First-principles data

- Bi3ScO6 in R-3: r²SCAN mean phonon frequency (Bi) 103 cm-1, mean phonon frequency (Sc) 269 cm-1, mean phonon frequency (O) 338 cm-1
- Ag2ZnSnTe2S2 in Fmm2: r2SCAN+rVV10 mean phonon frequency (Ag) 75 cm-1, mean phonon frequency (Zn) 131 cm-1, mean phonon frequency (Sn) 131 cm-1, mean phonon frequency (Te) 109 cm-1, mean phonon frequency (S) 241 cm-1
- CsInP2O7 in P21/c: r²SCAN mean phonon frequency (Cs) 65 cm-1, mean phonon frequency (In) 176 cm-1, mean phonon frequency (P) 645 cm-1, mean phonon frequency (O) 508 cm-1
- CsCuS in Cmcm: r2SCAN+rVV10 mean phonon frequency (Cs) 54 cm-1, mean phonon frequency (Cu) 148 cm-1, mean phonon frequency (S) 219 cm-1
- Fe2As in P4/nmm: r²SCAN mean phonon frequency (Fe) 177 cm-1, mean phonon frequency (As) 161 cm-1
- Tl3TaSe4 in I-43m: r2SCAN+rVV10 mean phonon frequency (Tl) 39 cm-1, mean phonon frequency (Ta) 153 cm-1, mean phonon frequency (Se) 127 cm-1
- CsVS2 in C2/c: r2SCAN+rVV10 mean phonon frequency (Cs) 57 cm-1, mean phonon frequency (V) 281 cm-1, mean phonon frequency (S) 239 cm-1
- spinel NiRh2S4: r²SCAN mean phonon frequency (Ni) 189 cm-1, mean phonon frequency (Rh) 163 cm-1, mean phonon frequency (S) 289 cm-1
- C4H2N3O4Rb in P21/c: r2SCAN+rVV10 mean phonon frequency (Rb) 77 cm-1, mean phonon frequency (C) 948 cm-1, mean phonon frequency (O) 497 cm-1, mean phonon frequency (N) 746 cm-1, mean phonon frequency (H) 1637 cm-1
- CsAuF4 in Immm: r²SCAN mean phonon frequency (Cs) 62 cm-1, mean phonon frequency (Au) 139 cm-1, mean phonon frequency (F) 291 cm-1
- orthorhombic GeS2 in Fdd2: r2SCAN+rVV10 mean phonon frequency (Ge) 209 cm-1, mean phonon frequency (S) 250 cm-1
- Ba3SrMg4F16 in Cm: r²SCAN mean phonon frequency (Ba) 103 cm-1, mean phonon frequency (Sr) 122 cm-1, mean phonon frequency (Mg) 353 cm-1, mean phonon frequency (F) 269 cm-1